Calculated properties

The (010) surface plane of dicalcium manganate (space group Pbam, No. 55) (9.2 Å thick layer) was studied in HSE06, where its ionization energy equals 5.51 eV.

Within rev-vdW-DF2, W2VReTe8 (space group Imm2, No. 44) is found to have an energy of formation of -0.10 eV/atom.